We ran OFR2 on AlMoV₄ (P4/mmm) and found that its density of states within about 0.2 eV of the Fermi level is 0.817 states/eV per atom.
When AlMoW₂ (Ama2) is calculated with HSE, the density of states within about 0.2 eV of the Fermi level is 0.353 states/eV per atom.
We ran r2SCAN+rVV10 on CuCaC₂ (Amm2) and found that its density of states within about 0.2 eV of the Fermi level is 0.288 states/eV per atom and its mean Fermi velocity is 4.717 10⁵ m/s.
We ran r2SCAN-L on Hf₆O (P3̄1m) (cell parameters taken from Ti₆O) and found that its density of states within about 0.2 eV of the Fermi level is 0.387 states/eV per atom.